First-principles data

compound, space group, system, functional, remark, result
Li3Al2(PO4)3, C2, -, HSE06, -, calculated band gap 7.18 eV
TlCu(CN)2, P21/c, -, r²SCAN, -, formation energy 0.25 eV per atom
potassium scandium selenide KScSe₂, #166, -, PBE, -, net magnetic moment 0.00 μB per atom
bismuth tin bromide Bi₂Sn₃Br₆, #166, -, vdW-DF-cx, -, density 5.53 g/cm³; energy above competing phases 54 meV/atom
Al1 Cs1 S4 Si1, #82, -, HSE06, -, calculated band gap 4.71 eV
rubidium tantalum sulfide Rb₃TaS₄, #62, -, r2SCAN+rVV10, -, net magnetic moment 0.00 μB per atom
double perovskite Cs₂CuSbBr₆, -, -, r²SCAN, -, electronic permittivity by r2SCAN 6.48
Zr2Pd2In, P4/mbm, -, r²SCAN, -, bulk modulus 139 GPa
Cs2 O2 S1 Sn1, #63, -, r2SCAN+rVV10, -, volume 24.3 Å³ per atom
WCl5, C2/c, -, r2SCAN+U+rVV10, -, volume 24.8 Å³ per atom
Li3 P1 S4, #80, -, r²SCAN, -, calculated least direct gap 2.18 eV
Au1 Bi2 Br1 O4, #127, -, HSE06, -, calculated band gap 2.27 eV
strontium actinium thorium oxide SrAc₂ThO₆, #164, -, r²SCAN, -, formation energy -3.61 eV per atom
iron beryllium phosphide Fe₅Be₂P, #140, -, r²SCAN, -, volume 10.5 Å³ per atom
cesium tin bromide Cs₄Sn₃Br₁₂, #166, -, r2SCAN+rVV10, -, formation energy -1.39 eV per atom
Li₃Tl intermetallic, #225, -, the RPA on formation and cohesion (on PBEsol's orbitals), -, formation energy by the RPA -0.22 eV per atom; cohesive energy by the RPA 1.86 eV per atom
thallium yttrium tin sulfide TlYSn₂S₄, #166, -, r²SCAN, -, density 5.23 g/cm³; energy above competing phases 71 meV/atom; cohesive energy 4.11 eV/atom
sodium indium fluoride NaInF₄, #141, -, r²SCAN, -, density 4.95 g/cm³; energy above competing phases 6 meV/atom
Be1 Mn1 O4 Si1, #7, -, r2SCAN+U, -, density 3.35 g/cm³; energy above competing phases 42 meV/atom
potassium iron oxide K₄Fe₁₃O₂₁, #12, -, r2SCAN+U, -, volume 12.6 Å³ per atom
terbium niobium oxide Tb₃NbO₇, #38, -, PBE, 4f moments left out, net magnetic moment 0.00 μB per atom
LiSc₂Ir intermetallic, #225, -, PBE, -, density 6.86 g/cm³; energy above competing phases -74 meV/atom; cohesive energy 4.95 eV/atom; states at Fermi level 0.62 per eV per atom
Fe1 Ge1 P2, #33, -, r²SCAN, -, density 4.10 g/cm³; cohesive energy 3.89 eV/atom
TbCuZn intermetallic, #62, -, PBE, 4f moments left out, net magnetic moment 0.00 μB per atom
Nb3SeI6, Cm, -, r2SCAN+rVV10, -, net magnetic moment 0.00 μB per atom
manganese tungsten oxide Mn₂WO₆, #182, -, r2SCAN+U+rVV10, -, volume 11.2 Å³ per atom
barium hafnium iridium boride BaHfIr₅B₂, #123, -, PBE, -, volume 17.1 Å³ per atom
enargite-type Cu₃PS₄, -, -, r2SCANh, -, calculated band gap 2.19 eV
Cl6 Rb2 Sb1, #225, -, r2SCAN+rVV10, -, formation energy -1.65 eV per atom
potassium iron arsenide KFeAs, #129, transition: Néel, r2SCAN linear response, -, Curie-Weiss temperature by linear response -708 K
Gd2Au2In, P4/mbm, -, r²SCAN, -, density 11.39 g/cm³; energy above competing phases -12 meV/atom; cohesive energy 4.31 eV/atom; states at Fermi level 0.51 per eV per atom
palladium gold fluoride PdAuF₅, #8, -, r²SCAN, -, calculated band gap 0.00 eV